Calculated properties

1. clean (0001) surface of ruthenium, band of the up-and-down vibration of H bonded to three Ru (mixed with the in-plane vibration of H bonded to three Ru; 3 modes per cell) at the reacting site after the step SiH3* → SiH2* + H* (earlier: SiH4 dissociates at its bond to H), 1.0 nm² cell: DFT (PBEsol) (remark: such values missed their lab check in r2SCAN+rVV10; other bonds also changed, which the equation doesn't show; the product may have lower forms) intensity-weighted harmonic frequency ΣI_iω_i/ΣI_i 1287 cm-1
2. α-cristobalite SiO₂(101) surface with 4.9 single silanol groups per nm², band of the antisymmetric C-H stretch of CH3 bonded to N (the higher in wavenumber of 2 such; 6 modes per cell) at the reacting site after the step La-O-H* + Hf(NMe2)4 → La-O-Hf(NMe2)3* + HNMe2 (earlier: LaCp3 binds at O-H and loses Cp as CpH, then H2O replaces the grafted group's Cp with OH, releasing CpH (twice)), 1.6 nm² cell: DFT (PBEsol) (remark: such values missed their lab check in r2SCAN+rVV10; another conformer than in r2SCAN+rVV10; other bonds also changed, which the equation doesn't show; the product may have lower forms) intensity-weighted harmonic frequency ΣI_iω_i/ΣI_i 2981 cm-1
3. α-Al₂O₃(0001) (hydroxylated, bridging OH: 15.3 nm⁻²), band of the bend of OH bonded to two Al (the 2nd highest in wavenumber of 3 such; one mode per cell) at the reacting site before the step O-H* + HfBr4 → O-HfBr3* + HBr, 1.4 nm² cell: rev-vdW-DF2 (remark: such values missed their lab check in r2SCAN+rVV10; less sure, as it couples to atoms that were held) band position (harmonic approximation) 794 cm-1
4. Si(100)-(2×1):H,OH (one of each per dimer, OH at the same end of every dimer in a row), band of the bend of OH bonded to Si (mixed with the Si-O stretch of OH bonded to Si; 3 modes per cell) at the reacting site before the step O-H* + HfCl4 → O-HfCl3* + HCl, 1.2 nm² cell: rev-vdW-DF2 intensity-weighted harmonic frequency ΣI_iω_i/ΣI_i 892 cm-1